Simulation summary

Within r2SCAN with HSE06 band edges, Ca vacancy in CaO2 (C2/c) (in equilibrium with the phases into which the crystal would decompose) (remark: further charges may be stable) is found to have a ΔE_f(q = +1) with the Fermi energy at the VBM of 1.62 eV, a ΔE_f(q = 0) with the Fermi energy at the VBM of 2.26 eV, a ΔE_f(q = -1) with the Fermi energy at the VBM of 3.44 eV and a ΔE_f(q = -2) with the Fermi energy at the VBM of 4.96 eV.